According to HSE06 hybrid DFT, MoCu4Al [Cmmm, No. 65] (remark: doubtful: it includes the strain energy of another functional's geometry) has an enthalpy of formation of 0.07 eV per atom.
According to HSE06 hybrid DFT, Ba2MgV2O8 [R-3m, No. 166] has an enthalpy of formation of -2.70 eV per atom.
At the SCAN+rVV10 level, pyrophyllite dehydroxylate (Al2Si4O11) (remark: doubtful: it includes the strain energy of another functional's geometry) shows an enthalpy of formation of -3.16 eV per atom.
At the MS1 level, MgMoO4 [C2/c, No. 15] (remark: doubtful: it includes the strain energy of another functional's geometry) shows an enthalpy of formation of -2.33 eV per atom. Measurements on MgMoO4 (C2/m) find a formation enthalpy of -1400.8 kJ/mol (298 K).